DFT results

formula	symmetry	functional	remark	crystal density [g/cm^3]	experiment
Au₂AgPS₄	I222	r2SCAN+rVV10	-	6.40	-
AlTaP₂O₁₂S	Cc	DFT (r2SCAN)	-	3.64	-
SiTe3	Pnma	r2SCAN+rVV10	elastically unstable	5.12	-
Ca2SbS	R-3m	r2SCAN+rVV10	elastically unstable	3.64	-
Ga₁₆Pt₇Ti₆	Fm3̄m	DFT (r2SCAN)	-	10	-
Sr2RhSnO6	P21/c	DFT (r2SCAN)	-	6.44	-
SnMoP₂O₈	C2/m	r2SCAN+U	-	4.21	-
RuFeLa₂Si₂	P4̄m2	DFT (r2SCAN)	-	6.52	-
Mo₃Fe₂O₈	Cmc2₁	r2SCAN+U	-	5.98	Mo3Fe2O8 (kamiokite, P63mc): density 5.96 g/cm³ (measured specific gravity)
In₂MnF₄	I4/mmm	r2SCAN+U	-	4.95	-
PdBaAs₂	Cmcm	DFT (r2SCAN)	-	6.92	-
Au₄AgMn	P4/mmm	DFT (r2SCAN)	elastically unstable	15.3	-
CrBaSe₃	C222₁	r2SCAN+rVV10	elastically unstable	5.71	-
AlTa₂Ti	P4/mmm	DFT (r2SCAN)	elastically unstable	10.6	-
Pt₂BaAs₂	P2₁/m	DFT (r2SCAN)	-	10.6	-
Fe6GaGe	P4/mmm	DFT (r2SCAN)	elastically unstable	8.19	-
boron sulfide	P2₁/c	r2SCAN+rVV10	-	1.99	density 1.95 g/cm³ (monoclinic, directly measured density)
PdNiAgF₆	P4₂nm	r2SCAN+U	-	5.43	-
GaFeMn	I4mm	DFT (r2SCAN)	-	7.50	-
BaO₁₀	P4/mmm	r2SCAN+rVV10	-	2.55	-
Al₁₆Rh₇Ti₆	Fm3̄m	DFT (r2SCAN)	-	5.47	-
InSr₂TeS₅	Cmc2₁	r2SCAN+rVV10	-	4.26	-
Zr₆Hf₂Mg	P6̄m2	DFT (r2SCAN)	-	7.34	-
AgMg₃Sc₂	Pmm2	DFT (r2SCAN)	-	3.41	-
ZnHfN2	R-3m	DFT (r2SCAN)	elastically unstable	8.19	-
Ir₃MgCa₂	P6₃/mmc	DFT (r2SCAN)	-	10.2	-
SrAg4Bi2	R-3m	DFT (r2SCAN)	elastically unstable	9.00	-
RuMnTiSi	F4̄3m	DFT (r2SCAN)	-	7.56	-
Sr2ZnSbO6	I4/m	DFT (r2SCAN)	-	6.00	-
Sr12Al14O33	I-4	DFT (r2SCAN)	-	3.48	-
AlScBa₂O₅	Cm	DFT (r2SCAN)	-	5.05	-
In₃Nb₂Ti₃	Immm	DFT (r2SCAN)	-	7.37	-